{"formula": "H-covered GaN(0001)-2×2 with N adatoms", "case": "neutral S atom on N's site, 1.05 nm² cell", "xc": "r2SCAN+rVV10", "remark": "the polar slab has an unscreened field", "mean length of the S atom's bonds to the host (in the fourth atomic layer) [Å]": 2.27, "mean distance from sulfur in the sixth atomic layer to its bonded host neighbours [Å]": 2.25}